Computed values

MnAgAuGa in P-4m2, tetragonal / DFT (r2SCAN) / mean Bader atomic volume of manganese: 11.7 Å^3 / mean Bader atomic volume of silver: 17.6 Å^3 / mean Bader atomic volume of gold: 21.9 Å^3 / mean Bader atomic volume of gallium: 14.2 Å^3
LaPd4Ga2Al in R-3m / DFT (r2SCAN) / CIE 1976 lightness: 80 / CIELAB a*: 5 / colour coordinate b*: 16 / colour coordinate C* (CIELAB): 17
TlBiOSe in P4/nmm, tetragonal / r2SCAN+rVV10 shifted to the HSE06 gap / theoretical onset energy in excess of the band gap E_g: 0.51 eV / photon energy hν at the 10 per micron onset of direct absorption: 2.10 eV / 589 nm absorption coefficient due to k-conserving transitions: 10 per μm / theoretical maximum power conversion efficiency of a 0.5 μm thick solar cell from direct absorption: 15.4 %
C7H12O6 in P21, monoclinic / r2SCAN+rVV10 / enthalpy of formation: -0.57 eV atom⁻¹
Ge3As2P in C2/m / r2SCAN + spin-orbit coupling / valence-band spin-splitting energy: 0.00 meV / linear spin-splitting coefficient for holes: 0.00 eV Å / SOC-induced conduction-band spin splitting: 0.00 meV / spin-splitting parameter α of the conduction band: 0.00 eV Å
Ca8Rh3Pt2 in Cmmm, orthorhombic / DFT (r2SCAN) / mean Bader atomic volume of calcium: 15.5 Å^3 / mean Bader atomic volume of rhodium: 37.3 Å^3 / mean Bader atomic volume of platinum: 45.6 Å^3
SrMg2VF8 in Cmmm, orthorhombic / r2SCAN+U / vanadium site moment: 2.27 μ_B
Fe2Pt in P63/mmc, hexagonal / DFT (r2SCAN) / density of states at the Fermi level with spin-orbit coupling: 0.58 per eV per atom / cohesive energy including spin-orbit coupling: 4.91 eV atom⁻¹
Ca2Ni3AlGe4 in P-4m2, tetragonal / DFT (r2SCAN) / reflectance at 450 nm: 37 % / reflectance at 550 nm: 43 % / reflectance at 633 nm: 49 % / reflectance at 650 nm: 50 %
FeTaTe2 in P21/c, monoclinic / r2SCAN+rVV10 / density of states at the Fermi energy: 0.21 per eV per atom
Sr2Mg6Zn in C2/m / DFT (r2SCAN) / enthalpy of formation: -0.04 eV atom⁻¹
Y5Ir2Te2 in Cmce, orthorhombic, recoil-free γ-ray resonance absorption by iridium-193 / r2SCAN+rVV10 / Ir Mössbauer isomer shift with respect to iridium metal: 2.15 mm/s